At the r²SCAN on HSE06 geometries level, the titanium-yttrium pair (TiHf–YHf) in orthorhombic HfO2 (hafnium dioxide) (space group Pca21, no. 29) (charge 0, spin 1/2, about C1 symmetry, nucleus: Hf with 7 O at 2.08 to 2.20 Å, 2.13 Å from the atom with the most spin) (remark: a lower, rearranged state exists; the electron may be partly the host's own) shows a net spin on the atom (in its Voronoi cell) of -0.008 electrons.